Calculated properties

| formula | space group | case | functional | remark | ionization potential [eV] |
|---|---|---|---|---|---|
| Cd4 Hg1 S5 | Imm2, no. 44 | (0 1 0) surface, d_slab = 10.3 Å | DFT-r2SCAN | - | 6.07 |
| Mo1 S1 Te3 W1 | P21/m, no. 11 | two-dimensional structure, 1-layer-thick film | DFT-HSE06 | doubtful | 5.49 |
| LiZrRhSn | F-43m | (110) surface, 9.0 Å film | DFT-HSE06 | - | 3.21 |
| Hg2 S4 Si1 | I-42m, no. 121 | (1 0 1) surface, d_slab = 15.1 Å | rMS-RPBEl | - | 6.18 |
| Ba2 Na1 O6 Ru1 | Fm-3m, no. 225 | (1 1 0) surface, d_slab = 5.8 Å | DFT-r2SCAN | - | 4.59 |
| Cu2 Ge1 O3 | Cc, no. 9 | (0 1 0) surface, d_slab = 5.3 Å | DFT-r2SCAN | - | 6.26 |
| Lu2ZrO5 | - | (001) film, about 11 Å thick (on the ordered crystal's own axes), with La for the outermost Lu | HSE12s+SOC | - | 3.96 |
| KCdAs | P4/nmm | (100) surface, 6.8 Å film | DFT-PBEsol | - | 3.46 |
| AlB3As4 | R3m | (11-20) surface, 3.5 Å film | DFT-r2SCAN | - | 5.74 |
| As2 Ga5 N2 P1 | R3m, no. 160 | (11-20) surface, d_slab = 5.5 Å | HSEsol | doubtful: the cell's symmetry or starting geometry may have kept it from a lower structure | 5.58 |
| Al1 Li1 Se2 | I-42d, no. 122 | (1 1 0) surface, d_slab = 4.1 Å | DFT (LDA) | - | 6.45 |
| Na1 Ni1 O2 | P21/c, no. 14 | (0 1 0) surface, d_slab = 13.5 Å | HSEsol | doubtful: this k-mesh is coarse for a metal | 5.11 |